DFT results

Au2MgCaBa (I-4m2, no. 119) was studied in HSE12s, where its electronic density of states near the Fermi level (within about 0.2 eV) equals 0.547 states/eV per atom.

Experiment gives unstrained WS2 (3R, R3m) an optical gap of 2.07 eV. Within HSE06+D3(BJ), 3R-WS2 (R3m) (+1.2% uniaxial strain along [11-20]) is found to have a calculated E_gap of 1.55 eV.

Al9IrMo2 (P312, no. 149) was studied in hybrid DFT (HSE06), where its V/N equals 14.9 Å³/atom.

ordered Ga0.8Al0.2P0.2As0.8 (R3m, no. 160) (-1.5% biaxial strain in the (0001) plane) was studied in DFT (r2SCAN), where its lowest zone-center optical phonon frequency (negative if imaginary) equals 48.13 cm-1.

Within AM05, aluminium monoxycarbide (Al2CO) (P-4m2, no. 115) is found to have a V/N of 11.1 Å³/atom.

Within SevenNet-0 (machine-learned potential), MgAsO3 (R-3, no. 148) is found to have a formation energy from the elements of -1.66 eV atom⁻¹.

Within DFT (r2SCAN), Pt2Te (P63/mmc, no. 194) (+1.5% uniaxial strain along [1-100]) is found to have a calculated E_gap of 0.00 eV.

SrMgHfPt2 (F222) was studied in DFT (r2SCAN), where its V/N equals 22.5 Å³/atom.

Al4ScSb5 (I-4, no. 82) was studied in DFT (LDA), where its formation energy from the elements equals -0.15 eV atom⁻¹.

Within DFT-PBEsol, Sn2Sr (P-3m1, no. 164) is found to have a V/N of 31.9 Å³/atom.

Within DFT (r2SCAN), Mn2TbB2 (I4/mmm, no. 139) (remark: not the ground state; doubtful) is found to have a V/N of 12.8 Å³/atom.

RbBrF2 (P63/mmc, no. 194) (-1% biaxial strain in the (0001) plane) was studied in AM05, where its strain energy equals 0.374 meV atom⁻¹ and its mean in-plane stress σ∥ (positive = tensile) equals -0.211 GPa.

Within DFT-PBEsol, YHfAs (P4/nmm) is found to have a lowest zone-center optical phonon frequency (negative if imaginary) of 106.6 cm-1, a phonon resistivity ρph perpendicular to c at T = 300 K of 26.95 μΩ-cm, a ρph(300 K) along c of 96.23 μΩ-cm, an electron-phonon coupling strength λ of 0.354 and a 300 K electron mean free path of 4.548 nm.

Zr2N (P42/mnm, no. 136) (on the lattice of Ti2N) was studied in DFT (LDA), where its calculated E_gap equals 0.00 eV.

Within DFT (r2SCAN), ordered Zn0.5Cd0.5S0.5Se0.5 (Cm, no. 8) (+1% biaxial strain in the (001) plane) is found to have a longest S bond length in the first coordination shell of 2.552 Å and an ε⊥ (normal to the (001) plane) of -1.075 %.

CrTiSi4C6 (Pmm2, no. 25) was studied in TPSS, where its electronic density of states near the Fermi level (within about 0.4 eV) equals 0.190 states/eV per atom, its spin polarisation in the vicinity of the Fermi level equals 51.65 % and its largest local magnetic moment (spin contribution) equals 1.808 Bohr magnetons.